Simulation summary

crystal	space group	case	method	remark	result
Ti3W3Al2C4	P-3m1, no. 164	-	DFT-r2SCAN	-	DOS near E_F (about ±0.4 eV) 0.322 states/eV per atom
LiRu6P4	P-6m2, no. 187	-	DFT-PBE	-	DOS near E_F (about ±0.4 eV) 0.618 states/eV per atom
Zr3CN2	C2/m, no. 12	-	DFT-r2SCAN	-	DOS near E_F (about ±0.4 eV) 0.266 states/eV per atom
W2Ni2CS	Pmn21	-	DFT-r2SCAN	-	DOS near E_F (about ±0.4 eV) 0.517 states/eV per atom
FeCl2	C2/m	-1.5% biaxial strain in the (001) plane	rev-vdW-DF2	not the ground state; doubtful	DOS near E_F (about ±0.4 eV) 0.919 states/eV per atom
C14 Laves phase ThMn2	-	-	DFT (LDA)	-	DOS near E_F (about ±0.4 eV) 1.622 states/eV per atom; near-E_F spin polarization -14.15 %; highest spin moment of any atom 2.367 Bohr magnetons
Nb2TiVO8	Cm, no. 8	-	DFT-PBEsol	-	DOS near E_F (about ±0.4 eV) 0.398 states/eV per atom; near-E_F spin polarization 61.93 %
TaW3S8	Pmm2	at 8 GPa	GFN1-xTB (tight binding)	-	DOS near E_F (about ±0.4 eV) 0.278 states/eV per atom